Calculations on an extra Rh atom in borophosphosilicate glass with 3 B and 2 P per 14 Si (charge 0, mean over cells' lowest sites) with r2SCAN+rVV10 on r2SCAN geometries (remark: not checked against measurements; the glass is a bond-switching model) yield a solution energy (against bulk Rh) of 3.32 eV and a solution energy (against a free Rh atom) of -2.47 eV.